First-principles data

An O atom (bonded to 2 In and 2 Ga; 3.32 Å from the defect) at an O vacancy (charge 0; the missing O was bonded to 2 In and 1 Zn; nearest metals Zn at 1.7 Å, In at 1.8 Å, In at 2.3 Å, Ga at 3.2 Å and Ga at 3.2 Å) in a-InGaZnO4 cooled at a rate of 270 × 10¹² K/s was studied in LAK on r²SCAN geometries (remark: such values missed their lab check; a learned potential made the glass), where its quadrupole coupling C_Q of ¹⁷O equals 3.05 MHz. An O atom (bonded to 1 In and 3 Zn; 3.17 Å from the defect) at interstitial H (charge -1; as H on metal; nearest metals Zn at 1.7 Å, In at 1.9 Å, Zn at 2.7 Å, Ga at 2.9 Å and Zn at 3.4 Å) in amorphous multicomponent oxide with In, Ga and Zn cations in a mole ratio of 1:1:2 was studied in r2SCAN meta-GGA (remark: such values missed their lab check; a learned potential made the glass; usually not the lowest form at this charge; includes a lasting rearrangement of the glass), where its quadrupole coupling C_Q of ¹⁷O equals 4.06 MHz and its field-gradient asymmetry η equals 0.76.